| Compound | Symmetry | System | Functional | Remark | Substitution energy [eV] |
|---|---|---|---|---|---|
| Ga2S2Te | #109 | substitutional P impurity at the Ga site (P_Ga), on 1 of 12 sublattice sites | HSE06 | - | 2.64 |
| PbTe2 | #140 | substitutional Br impurity at the Te site (Br_Te), on 1 of 16 sublattice sites | HSE06 | doubtful: it includes the strain energy of another functional's geometry | -0.19 |
| wurtzite ZnTe | P63mc | Hg substituting for Zn, 1 in 18 | vdW-DF3-opt1 | doubtful: it includes the strain energy of another functional's geometry | 0.76 |
| CuBC4N4 | P-43m | As substituting for B, 1 in 4 | r2SCAN | - | 4.22 |
| ordered Sn0.3Ge0.6Si0.1 | #8 | substitutional C impurity at the Ge site (C_Ge) (site 2 of 6), on 1 of 18 sublattice sites | PBEsol | - | 2.29 |
| Ti2SiAs3 | #115 | substitutional Hf impurity at the Ti site (Hf_Ti), on 1 of 8 sublattice sites | HSE06 | doubtful: it includes the strain energy of another functional's geometry | -0.17 |
| CrYO4F | #12 | substitutional S impurity at the O site (S_O) (site 1 of 3), on 1 of 16 sublattice sites | HSE06 | - | 2.84 |
| Li2Mg2BiAs | P-4m2 | Cu substituting for Mg, 1 in 8 | vdW-DF3-opt2 | doubtful: it includes the strain energy of another functional's geometry | 1.66 |
| YRu2Ga2B | P4/mmm | Co substituting for Ru, 1 in 8 | PBEsol | - | 0.28 |
| FeSi-type RuSi | P213 | Ti substituting for Ru, 1 in 16 | SCAN+rVV10 | doubtful: it includes the strain energy of another functional's geometry | 0.16 |
| GaTi7N2 | #225 | substitutional H impurity at the N site (H_N), on 1 of 8 sublattice sites | HSE06 | doubtful: it includes the strain energy of another functional's geometry | 3.30 |
| AuLaSrGe | #216 | substitutional Al impurity at the Ge site (Al_Ge), on 1 of 8 sublattice sites | PBEsol | - | 1.12 |